Computed values

| crystal | system | method | result |
|---|---|---|---|
| the reactant complex of the gas-phase reaction Ru(C2H5)Cp(CO)2 + Si(OH)4 → Ru(OSi(OH)3)(C2H5)(CO)2 + CpH | singlet; second reactant: a molecular model of a silanol, in a model with no Si-H; surface modeled: silica | ωB97X-D3(BJ) | Ru-C distance (bond that the reaction breaks) 2.23 Å; Ru-C Mayer bond order (bond that the reaction breaks) 1.92; H-O distance (bond that the reaction breaks) 0.97 Å; H-O Mayer bond order (bond that the reaction breaks) 0.90; Ru-O distance (bond that the reaction forms) 3.58 Å; Ru-O Mayer bond order (bond that the reaction forms) 0.00 |
| intermediate of the gas-phase reaction Ru(C2H5)Cp(CO)2 + cyclo[CH2SiH2CH2SiH2] → Ru(CH2SiH2CH2SiH2CH2CH3)Cp(CO)2 | singlet, whose only reacting bonds are the old Ru-C and the new Ru-C; second reactant: a molecular model of a carbosilane ring of two Si; surface modeled: a low-k organosilicate | ωB97X-D3(BJ) | Ru-C distance (bond that the reaction breaks) 2.13 Å; Ru-C Mayer bond order (bond that the reaction breaks) 0.71; Si-C distance (bond that the reaction breaks) 3.23 Å; Si-C Mayer bond order (bond that the reaction breaks) 0.00; Ru-C distance (bond that the reaction forms) 2.16 Å; Ru-C Mayer bond order (bond that the reaction forms) 0.87 |